First-principles data

In2GaAlN4 [P-42m]; PBEsol; calculated electronic band gap: 0.75 eV
Ru₇PdSi₄ [I4̄2m, No. 121]; HSE12; calculated electronic band gap: 0.00 eV
Au₂ScYGe₂ [P3m1, No. 156]; HSE12s+SOC; calculated electronic band gap: 0.00 eV
KBC [P6₃/mmc, No. 194]; M11; calculated electronic band gap: 4.95 eV
Pb₇Si₃C₄ [R3m, No. 160]; PBEsol; calculated electronic band gap: 0.00 eV
CdMgSSe [Pmm2, No. 25], external pressure of 1 GPa; HSE06; calculated electronic band gap: 2.69 eV
Sc2PS [P4/mmm]; HSE06; calculated electronic band gap: 0.00 eV
Cu₈Se₃O [F4̄3m, No. 216]; LDA; calculated electronic band gap: 1.34 eV
AlBN₂ [R3m, No. 160], uniaxial [0001] strain of +0.8%; LDA; calculated electronic band gap: 3.11 eV
AuBe₂ [Fd3̄m, No. 227], cell parameters taken from Be₂Cu; HSE06; calculated electronic band gap: 0.00 eV
LiAgSc2S4 [I-4]; TASK; calculated electronic band gap: 2.84 eV
TlAg₂CsCl₄ [P2/m, No. 10]; B3PW91; calculated electronic band gap: 3.54 eV
MgSnO₃ (magnesium metastannate) [R3̄c, No. 167]; QSGW; calculated electronic band gap: 5.31 eV; vs lab value: MgSnO3 (phase not stated): optical gap = 3.38 eV (film, direct allowed, spray-deposited from 1:1 Mg:Sn solution, annealed at 500 C, Tauc plot)
Al₅Ag [P2/m, No. 10]; HSE06; calculated electronic band gap: 0.00 eV
NiWTi₂ [Fm3̄m, No. 225], uniaxial [001] strain of +1.5%; HSEsol+SOC; calculated electronic band gap: 0.00 eV
TlLiCl₂ [Cmcm, No. 63], -1.5% isotropic strain within the (010) plane; WC; calculated electronic band gap: 3.13 eV